Computed values

HSE06 ΔSCF on r2SCAN+rVV10 geometries gives a Zr atom (in C9H17N2O3Zr; bonded to 2 N and 3 C, and to 2 O of the surface) of the adsorbed product of the step O-Zr(C5H5)(NMe2)2* + O3 → O-Zr(NMe2)2(C5H5O3)* (earlier: ZrCp(NMe2)3 binds at O-H and loses NMe2 as HNMe2) on hydroxylated monoclinic ZrO2(-111), with 4.5 bridging OH per nm² (coverage 0.75 per nm²) (remark: its lab check passed, but had no case like this; its calibration, in a metal, may not carry over; the product may have lower forms; less sure for a transition metal in a compound) a binding energy E_b of the zirconium 3d5/2 level with respect to the vacuum level of the surface without adsorbates (calibrated to one measured line) of 185.29 eV.